[SCAN] Hf2Ta2CN3 in P-6m2, point defect W_Hf, sublattice concentration 1/8 (remark: doubtful: it includes the strain energy of another functional's geometry): substitution energy = 3.80 eV
[r2SCAN] Sc3InN4 in Cmmm, C substituting for N (next to 2 In and 4 Sc), 1 in 16 (remark: doubtful: it includes the strain energy of another functional's geometry): substitution energy = 3.87 eV
[PET-OMAD-S (machine-learned potential)] Ni5Au7AgIn3 in Amm2, As substituting for In (next to 10 Au and 2 Ni), 1 in 6: substitution energy = 1.03 eV
[PBE+D3(BJ)] Al4PAs3 in Pmm2, point defect Ge_As (site 2 of 2), sublattice concentration 1/12 (remark: doubtful: it includes the strain energy of another functional's geometry): substitution energy = 1.89 eV